Computed values

AlPS2TeSe (P1) (2 + 2 superlattice) was studied in HSE06, where its computed bandgap energy equals 1.89 eV.

Within optB88-vdW, SrAg2AlGe (No. 44) (remark: doubtful: it includes the strain energy of another functional's geometry) is found to have an enthalpy of formation of -0.32 eV/atom.

Within r²SCAN, TiV2Ru (No. 216) is found to have a volume of 13.8 Å³/atom.

Si2Se3O (No. 5) was studied in PBEsol (remark: doubtful: the cell and its end members may not have kept one structure), where its formation energy referenced to the I-42d phases of SiO2 and SiSe2 equals 99.27 meV/atom.

Within PBEsol, Ba2Bi2O2S3 (No. 12) ((100) biaxial strain, ε = -2.25%) (remark: without LO-TO splitting) is found to have an ω_max(Γ) of 549 cm⁻¹.

Within PBEsol, SrAl2S4 (No. 97) (remark: without LO-TO splitting) is found to have an ω_max(Γ) of 506 cm⁻¹.

Ir3Ga (No. 123) was studied in r²SCAN, where its volume equals 14.1 Å³/atom.

Within LDA, NaAuC2 (No. 123) is found to have a volume of 16.6 Å³/atom.

HfZrGa (No. 129) was studied in PBEsol, where its volume equals 19.8 Å³/atom.

RhPSe (P213) was studied in GW (G0W0 from r2SCAN), where its computed bandgap energy equals 1.83 eV.

Ti3CN2 (No. 164) was studied in r²SCAN, where its phonon contribution to the basal-plane electrical resistivity at room temperature equals 17.76 uOhm cm, its c-axis ρe-ph at room temperature equals 16.31 uOhm cm, its λ equals 0.609 and its mean free path of electrons at room temperature equals 4.708 nm.

Within PBEsol+DMFT, TiCu2Al (Fm-3m) is found to have a highest long-lived on-site d-electron moment in the paramagnetic (PM) phase of 0.139 Bohr magnetons, a highest instantaneous on-site magnetic moment of the d electrons of 1.659 Bohr magnetons and a QP mass enhancement of 1.145.

La3LuS4TeSe (No. 1) was studied in HSE06, where its enthalpy of formation equals -2.22 eV/atom.

Within PET-OMAD-S (machine-learned potential), B5P4Sb (Imm2) (remark: without LO-TO splitting) is found to have an ω_max(Γ) of 785 cm⁻¹.

tetragonal SiS2 (I-42d) (-0.5% uniaxial strain along [100]) was studied in TASK, where its computed bandgap energy equals 4.27 eV.

Al4Sb3As (No. 166) (under 3 GPa) was studied in r²SCAN, where its relative volume variation equals -3.825 %.

CdGa2Se2 (No. 166) was studied in HSE06, where its volume equals 28.8 Å³/atom.

CsHgBrICl (P21/m) was studied in PBEsol, where its hole effective mass (harmonic mean over directions) equals 1.158 m_0, its isotropic shear modulus μ (Hill approximation) equals 2.46 GPa, its isotropic Young's modulus in the Voigt–Reuss–Hill (VRH) scheme equals 6.51 GPa, its ω_max(Γ) of the simulation cell equals 232.6 cm⁻¹, its νH equals 0.321 and its isotropic aggregate VP equals 1.433 km s⁻¹.

Within r²SCAN, Y2PtAu (No. 38) is found to have a ρ(300 K) of 19.8 uOhm cm.

Within r2SCAN+SOC, FeIr7 (No. 225) (remark: not the ground state) is found to have a magnetic moment of 0.55 μB per atom.

Within HSE06, GaAlS2Se (Cm) is found to have a lowest optical phonon frequency at Γ (imaginary shown as negative) of 89.26 cm⁻¹.

Within PBEsol, KLi2CuO2 (No. 139) is found to have an elastic modulus C11 of 72.42 GPa, an elastic modulus C12 of 50.56 GPa, an elastic modulus C13 of 40.42 GPa, an elastic modulus C33 of 65.28 GPa and an elastic modulus C44 of -0.57 GPa.

Within CHGNet 0.3.0 (machine-learned potential), IrAg7 (Fm-3m) (+3% biaxial strain in the (001) plane) (remark: without LO-TO splitting) is found to have an ω_max(Γ) of 167 cm⁻¹.

Within mBEEF, ThCr2Si2-type BaRh2As2 (remark: doubtful: it includes the strain energy of another functional's geometry) is found to have an enthalpy of formation of -0.97 eV/atom.